r2SCAN predicts that the 99Ru Mössbauer parameters of cubic Ta₄Ru₂N (Fd-3m) has an isomer shift against Ru metal (Ru) of 0.10 mm/s, a quadrupole coupling (Ru) of 0.27 mm/s, a field gradient Vzz (Ru) of 3.49 ×10²¹ V/m² and a field gradient's asymmetry (Ru) of 0.00.
r2SCAN predicts that the 99Ru Mössbauer parameters of orthorhombic Ni₅RuGa₆ (Cmmm) has an isomer shift against Ru metal (Ru) of -0.51 mm/s, a quadrupole coupling (Ru) of -0.11 mm/s, a field gradient Vzz (Ru) of -1.47 ×10²¹ V/m² and a field gradient's asymmetry (Ru) of 0.72.
r2SCAN gives the 99Ru Mössbauer parameters of cubic NiRuZnAl (F-43m) an isomer shift against Ru metal (Ru) of -0.46 mm/s and a quadrupole coupling (Ru) of 0.00 mm/s.
r2SCAN gives the 99Ru Mössbauer parameters of tetragonal Ru₂CrAl (P4/mmm) an isomer shift against Ru metal (Ru) of -0.21 mm/s, a quadrupole coupling (Ru) of -0.32 mm/s, a field gradient Vzz (Ru) of -4.18 ×10²¹ V/m² and a field gradient's asymmetry (Ru) of 0.52.
r2SCAN gives the 99Ru Mössbauer parameters of monoclinic Y₂Ru₂Ge (C2/c) an isomer shift against Ru metal (Ru) of 0.05 mm/s, a quadrupole coupling (Ru) of -0.50 mm/s, a field gradient Vzz (Ru) of -6.40 ×10²¹ V/m² and a field gradient's asymmetry (Ru) of 0.55.
r2SCAN gives the 99Ru Mössbauer parameters of tetragonal YRu₄P₃ (P4/mmm) an isomer shift against Ru metal (Ru) of -0.46 mm/s, a quadrupole coupling (Ru) of 0.14 mm/s, a field gradient Vzz (Ru) of 1.77 ×10²¹ V/m² and a field gradient's asymmetry (Ru) of 0.74.
r2SCAN gives the 99Ru Mössbauer parameters of cubic Mn₂RuSi (F-43m) an isomer shift against Ru metal (Ru) of -0.29 mm/s, a quadrupole coupling (Ru) of 0.05 mm/s, a field gradient Vzz (Ru) of 0.59 ×10²¹ V/m² and a field gradient's asymmetry (Ru) of 0.00.
r2SCAN gives the 99Ru Mössbauer parameters of tetragonal Nb₆MnRu (I4/mmm) an isomer shift against Ru metal (Ru) of 0.15 mm/s, a quadrupole coupling (Ru) of -0.52 mm/s, a field gradient Vzz (Ru) of -6.77 ×10²¹ V/m² and a field gradient's asymmetry (Ru) of 0.00.
r2SCAN gives the 99Ru Mössbauer parameters of rhombohedral Sc₄RuCu₂In (R-3m) an isomer shift against Ru metal (Ru) of 0.20 mm/s, a quadrupole coupling (Ru) of 0.35 mm/s, a field gradient Vzz (Ru) of 4.48 ×10²¹ V/m² and a field gradient's asymmetry (Ru) of 0.00.
r2SCAN gives the 99Ru Mössbauer parameters of orthorhombic ThRu₂SiC (Cmcm) an isomer shift against Ru metal (Ru) of -0.15 mm/s, a quadrupole coupling (Ru) of -0.41 mm/s, a field gradient Vzz (Ru) of -5.27 ×10²¹ V/m² and a field gradient's asymmetry (Ru) of 0.54.
r2SCAN predicts that the 99Ru Mössbauer spectrum of Zr6Co5Ru (Cmmm) has an isomer shift against Ru metal (Ru) of 0.19 mm/s, a quadrupole coupling (Ru) of -0.08 mm/s, a field gradient Vzz (Ru) of -1.06 ×10²¹ V/m² and a field gradient's asymmetry (Ru) of 0.00.
r2SCAN gives the 99Ru Mössbauer spectrum of LaRu2SiAs (I4mm) an isomer shift against Ru metal (Ru) of -0.44 mm/s, a quadrupole coupling (Ru) of -0.20 mm/s, a field gradient Vzz (Ru) of -2.57 ×10²¹ V/m² and a field gradient's asymmetry (Ru) of 0.44.
r2SCAN+rVV10 predicts that the 99Ru Mössbauer spectrum of RuSe2 (C2/m) has an isomer shift against Ru metal (Ru) of -0.40 mm/s, a quadrupole coupling (Ru) of 0.70 mm/s, a field gradient Vzz (Ru) of 9.04 ×10²¹ V/m² and a field gradient's asymmetry (Ru) of 0.11.
r2SCAN predicts that the 99Ru Mössbauer parameters of tetragonal Hf₂V₂Ru (I4/mmm) has an isomer shift against Ru metal (Ru) of -0.06 mm/s, a quadrupole coupling (Ru) of -0.19 mm/s, a field gradient Vzz (Ru) of -2.43 ×10²¹ V/m² and a field gradient's asymmetry (Ru) of 0.31.
r2SCAN gives the 99Ru Mössbauer parameters of tetragonal Sc₆CoRu (I4/mmm) an isomer shift against Ru metal (Ru) of 0.14 mm/s, a quadrupole coupling (Ru) of 0.05 mm/s, a field gradient Vzz (Ru) of 0.69 ×10²¹ V/m² and a field gradient's asymmetry (Ru) of 0.00.
r2SCAN predicts that the 99Ru Mössbauer parameters of orthorhombic Sc₄RuGa₃ (Pmm2) has an isomer shift against Ru metal (Ru) of -0.03 mm/s, a quadrupole coupling (Ru) of -0.33 mm/s, a field gradient Vzz (Ru) of -4.29 ×10²¹ V/m² and a field gradient's asymmetry (Ru) of 0.08.